Calculated properties

With r2SCAN, we obtain for a Ga atom (neighbours O at 1.83, 1.87, 1.88 and 1.92 Å; nearest metal Zn at 2.89 Å; 2.22 Å from the defect) at an O vacancy (charge +2; the missing O was bonded to 2 In and 2 Ga; nearest metals Ga at 2.2 Å, In at 2.3 Å, Ga at 2.3 Å, In at 2.7 Å and Zn at 3.0 Å) in amorphous InGaZnO4 (remark: not checked against measurements; a learned potential made the glass; includes a lasting rearrangement of the glass; without the cell's charged background, about 0.2 eV higher per unit of positive charge; with the core hole its sign may differ) an initial-state Ga 1s core-level shift (CLS) from the mean Ga binding energy in the defect-free film of 0.92 eV and an initial-state Ga 1s core-level binding energy shift relative to the same atom in the defect-free structure of 1.02 eV.